Calculated properties

Within PBEsol+DMFT at 600 K, CaFeO2 (R-3m) is found to have a share of one kind of magnetic ion in the states at the poorer edge of the gap by DMFT of 82 %.
Within r2SCAN, Y3Fe4B4H2 (I4/mmm, no. 139) is found to have a largest atomic moment of 1.68 μB, a magnetisation of 0.00 T, a size of the spin polarisation at Fermi level of 0.00 % and a lead of parallel spins over the best other order of -4 meV per magnetic atom.
Within r2SCAN, Mg2ZnO3 (Cmc21, no. 36) is found to have a formation energy of -2.5 eV/atom.
a (111)-oriented Re3Se4F surface (C2/m, no. 12) was studied in r²SCAN+rVV10 (remark: may be polar), where its surface energy equals 0.5 J/m2.
MnRuCu3As (P4/nmm) was studied in r2SCAN, where its density equals 8.36 g/cm³, its energy above competing phases equals 160 meV/atom, its cohesive energy equals 4.05 eV/atom and its states at Fermi level equals 0.29 per eV per atom.
Within r2SCAN, diniobium nitride (Nb2N) (Pnnm, no. 58) is found to have a magnetic moment of 0.0 μB/atom.
Within AFQMC on cohesion (against r²SCAN), CuGa2PN4 (I-42m, no. 121) is found to have a correction by AFQMC to the cohesive energy of 0.07 eV per atom.
Y2Mg3As2N2 (R-3m, no. 166) was studied in r²SCAN+rVV10, where its magnetic moment equals 0.0 μB/atom.
W3RhP2 (P-62m, no. 189) was studied in r²SCAN+rVV10, where its computed band gap equals 0.0 eV.
Within r2SCAN, a (10-1)-oriented MoMnC surface (P21/c, no. 14) is found to have a surface energy of 2.2 J/m2.
Within r2SCAN, a (111)-oriented Fr2NaBiBr6 surface (Fm-3m, no. 225) is found to have a surface energy of 0.2 J/m2.
Within r2SCAN, Ba3RuNb4O14F (P4bm) is found to have a volume of 14 Å³/atom.
FeZrF6 (P-1) was studied in r²SCAN+U, where its magnetic moment equals 0.0 μB/atom.
Gd4MgMnCr2O12 (P-1, no. 2) was studied in PBEsol, where its volume equals 11 Å³/atom.
Within r²SCANh, CrTiMoO6 (P42nm, no. 102) is found to have a magnetic moment of 0.4 μB/atom.
Si2Te3 (P1) was studied in HSE06, where its computed least direct gap equals 2.14 eV and its computed band gap with spin-orbit coupling equals 1.89 eV. When Si2Te3 (P-31c) is measured, the band gap is 2.2 eV. When Si2Te3 (hexagonal, P-31c) is measured, the band gap is 1.89 eV.